DFT results

At the r2SCAN level, monoclinic MgZn5Ga6 intermetallic (space group No. 10) shows a permittivity at 633 nm (ε1) of -45 and a permittivity at 633 nm (ε2) of 29.